| Formula | Functional | Remark | Static (relaxed-ion) inverse interfacial capacitance [m²/F] | EOT increase with ions allowed to relax [Å] |
|---|---|---|---|---|
| pyrochlore-type La2Zr2O7 (110) on a face-centered cubic Pt (110) substrate | r2SCAN+rVV10 | an idealized interface; this method failed its lab check | 2.7 | 0.9 |
| cubic HfO2 (110) (distorted by relaxation) on a face-centered cubic Ag (110) substrate | r2SCAN+rVV10 | it rests on a soft mode; an idealized interface; this method failed its lab check | 1.6 | 0.6 |